DFT results

* a-HfO₂ (6.7 OH/nm²), C atom (bonded to 3 H and C; one of 2 alike) of intact adsorbed HNEt2, surface concentration Γ = 0.84 nm⁻²: PBEsol ΔSCF on r2SCAN+rVV10 geometries (remark: not checked against measurements; one small patch, and a learned potential made the glass) core-level C 1s binding-energy shift (relative to C bonded to 3 H and C in gaseous HNEt2) -0.98 eV
* (2×2)-O/Ru(0001) (0.25 ML, hcp hollow), C atom (bonded to 3 H and C; 2.8 Å above the adsorbate-free surface's top heavy atom; one of 2 alike) of intact adsorbed Mo(NtBu)2(NMe2)2, surface concentration Γ = 0.57 nm⁻²: PBEsol ΔSCF on r2SCAN+rVV10 geometries (remark: not checked against measurements) core-level C 1s binding-energy shift (relative to C bonded to 3 H and C in gaseous Mo(NtBu)2(NMe2)2, after adding the adsorbate-free surface's work function) -0.13 eV